First-principles data

Task: estimate the GGA-PBEsol result for LiDy2Si2 (P4/mbm).
Answer: elastic shear modulus 48 GPa and Young's modulus E 118 GPa

Task: estimate the r2SCAN+rVV10 result for CsTi3Bi5 (P6/mmm).
Answer: elastic shear modulus 18 GPa and Young's modulus E 44 GPa

Q: What does r²SCAN give for MgCdS2 (P-4m2)?
A: The elastic shear modulus is 19 GPa and the Young's modulus E is 51 GPa.

Task: estimate the r²SCAN result for Mg3GaN (Pm-3m).
Answer: elastic shear modulus 59 GPa and Young's modulus E 143 GPa